{"compound": "Mg3CdZn3O7", "space_group": "#8", "system": "neutral V_{O} defect (site 1 of 7), 28-atom cell, from the pure elements", "method": "r2SCAN", "E_f [eV]": 3.6}
{"compound": "In2GaAs3", "space_group": "#6", "system": "neutral V_{In} defect (site 2 of 4), 24-atom cell, from the pure elements", "method": "r2SCAN+SOC", "remark": "doubtful: it includes the strain energy of another functional's geometry", "E_f [eV]": 3.6}
{"compound": "Ba2CdH6", "space_group": "#139", "system": "neutral V_{H} defect (12-fold site), 45-atom cell, from the pure elements", "method": "r2SCAN", "E_f [eV]": 1.2}
{"compound": "ordered Ge0.75Si0.25O2", "space_group": "#5", "system": "neutral O_{i} defect, 24-atom cell, from the pure elements", "method": "r2SCAN", "E_f [eV]": 2.0}
{"compound": "CaMg14Zr", "space_group": "P-6m2", "system": "neutral Zr-on-Mg antisite (next to 10 Mg and 2 Zr), 32-atom cell, from the pure elements", "method": "PET-OMat-S (machine-learned potential)", "E_f [eV]": 0.3}
{"compound": "Ba8AuAg3", "space_group": "R-3m", "system": "neutral Ag vacancy, 24-atom cell, from the pure elements", "method": "PET-MAD-S 1.6 (machine-learned potential)", "E_f [eV]": 0.4}
{"compound": "In5Al3As8", "space_group": "P222", "system": "neutral Al vacancy (site 2 of 2), 32-atom cell, from the pure elements", "method": "HSE06", "remark": "doubtful: it includes the strain energy of another functional's geometry", "E_f [eV]": 4.8}
{"compound": "RbNa2Au3Bi2", "space_group": "#166", "system": "neutral V_{Na} defect, 32-atom cell, from the pure elements", "method": "PBEsol", "remark": "doubtful", "E_f [eV]": 1.2}
{"compound": "CaZr3N4", "space_group": "#194", "system": "neutral V_{Zr} defect (site 2 of 2), 48-atom cell, from the pure elements", "method": "r2SCAN+SOC", "remark": "doubtful: it includes the strain energy of another functional's geometry", "E_f [eV]": 4.5}
{"compound": "Y4Pd3Ge", "space_group": "Pmm2", "system": "neutral Y vacancy (next to 1 Ge and 6 Pd), 32-atom cell, from the pure elements", "method": "PBEsol", "E_f [eV]": 3.1}
{"compound": "Bi3InTe6", "space_group": "#36", "system": "neutral V_{Bi} defect (site 1 of 2), 40-atom cell, from the pure elements", "method": "r2SCAN", "E_f [eV]": 1.3}
{"compound": "Sc6PtSe2", "space_group": "#189", "system": "neutral Pt_{Sc} defect (4-fold site), 27-atom cell, from the pure elements", "method": "PBEsol", "E_f [eV]": -0.7}
{"compound": "Ca2Rh3P", "space_group": "R-3m", "system": "neutral Rh-on-Ca antisite, 24-atom cell, from the pure elements", "method": "PET-MAD-S 1.6 (machine-learned potential)", "E_f [eV]": 2.3}
{"compound": "Na2MnZrSe4", "space_group": "#10", "system": "neutral Zr_{Mn} defect, 32-atom cell, from the pure elements", "method": "r2SCAN", "remark": "not the ground state", "E_f [eV]": -1.4}
{"compound": "YCuAl2", "space_group": "C2/m", "system": "neutral Cu vacancy (site 1 of 2), 36-atom cell, from the pure elements", "method": "r2SCAN", "E_f [eV]": 1.8}
{"compound": "Zr4ZnGa", "space_group": "#97", "system": "neutral Zn_{i} defect, 24-atom cell, from the pure elements", "method": "r2SCAN", "E_f [eV]": 2.0}
{"compound": "CaScGa", "space_group": "P4/nmm", "system": "neutral Ca vacancy, 24-atom cell, from the pure elements", "method": "PBEsol", "E_f [eV]": 2.5}
{"compound": "RaMn2O3", "space_group": "#12", "system": "neutral V_{Mn} defect, 36-atom cell, from the pure elements", "method": "vdW-DF2", "remark": "doubtful: it includes the strain energy of another functional's geometry", "E_f [eV]": -0.2}
{"compound": "WPd2Ag", "space_group": "#123", "system": "neutral Ag_{Pd} defect, 32-atom cell, from the pure elements", "method": "r2SCAN+SOC", "remark": "doubtful: it includes the strain energy of another functional's geometry", "E_f [eV]": 0.9}
{"compound": "BaSr2CaSe4", "space_group": "#10", "system": "neutral Ca_{Sr} defect (site 1 of 2), 32-atom cell, from the pure elements", "method": "GAM", "remark": "doubtful: it includes the strain energy of another functional's geometry", "E_f [eV]": 0.3}
{"compound": "YSc2In3N6", "space_group": "#123", "system": "neutral V_{Sc} defect, 48-atom cell, from the pure elements", "method": "PBEsol", "E_f [eV]": 8.4}
{"compound": "Ti4Nb3", "space_group": "#11", "system": "neutral V_{Nb} defect (site 1 of 3), 28-atom cell, Nb-rich", "method": "r2SCAN+D3(BJ)-ATM", "E_f [eV]": 2.1}
{"compound": "SrRu2GeP", "space_group": "#107", "system": "neutral O_{i} defect, 25-atom cell, from the pure elements", "method": "SevenNet-l3i5 (machine-learned potential)", "E_f [eV]": -2.4}
{"compound": "W4Cr5", "space_group": "#139", "system": "neutral V_{Cr} defect (14-fold site), 27-atom cell, Cr-rich", "method": "PBEsol", "E_f [eV]": 2.7}
{"compound": "Sr2AuGa4Ge3", "space_group": "P-4m2", "system": "neutral Xe interstitial, 40-atom cell, from the pure elements", "method": "r2SCAN", "remark": "doubtful", "E_f [eV]": 6.2}
{"compound": "Ca2MgCu2", "space_group": "#164", "system": "neutral H_{i} defect, 30-atom cell, from the pure elements", "method": "LDA", "remark": "doubtful: it includes the strain energy of another functional's geometry", "E_f [eV]": -0.7}
{"compound": "CsCl-type ScIr", "system": "neutral Sc_{Ir} defect, 32-atom cell, Ir-rich", "method": "LDA", "remark": "doubtful: it includes the strain energy of another functional's geometry", "E_f [eV]": 4.0}
{"compound": "ZnB2CrO6", "space_group": "R-3", "system": "neutral B vacancy, 40-atom cell, from the pure elements", "method": "r2SCAN", "E_f [eV]": 6.5}
{"compound": "NiSiP2", "space_group": "#115", "system": "neutral V_{Ni} defect, 32-atom cell, from the pure elements", "method": "HSE06", "remark": "doubtful: it includes the strain energy of another functional's geometry", "E_f [eV]": 2.2}
{"compound": "La3Pd", "space_group": "#63", "system": "neutral Pd_{La} defect (15-fold site), 24-atom cell, Pd-rich", "method": "PBEsol", "E_f [eV]": -0.1}
{"compound": "Al2Si2O7", "space_group": "#14", "system": "neutral V_{Al} defect, 44-atom cell, from the pure elements", "method": "r2SCAN", "E_f [eV]": 13.4}
{"compound": "RuZnSn4", "space_group": "#140", "system": "neutral Sn_{Zn} defect, 24-atom cell, from the pure elements", "method": "PBEsol", "E_f [eV]": 1.3}